Calculations on the band of the C-H stretch of CH2 bonded to C and N (the higher in wavenumber of 2 such; 7 modes per cell) at the reacting site after the step O-H* + Hf(NEt2)4 → O-Hf(NEt2)3* + HNEt2 on Q³ α-cristobalite SiO2(101) surface (4.9 SiOH nm⁻²) (lateral cell size 1.6 nm²) with rev-vdW-DF2 (remark: the product may have lower forms) yield an average length of the bonds undergoing the stretching vibration of 1.108 Å.